DFT results

We ran r2SCAN on Ruddlesden-Popper Sr3Fe2O7 and found that its ρ_calc is 5.49 g/cm³, its decomposition energy ΔEd (compound minus competing phases) is 0 meV atom⁻¹, its cohesive energy is 5.31 eV/atom and its DOS at the Fermi level is 0.12 per eV per atom.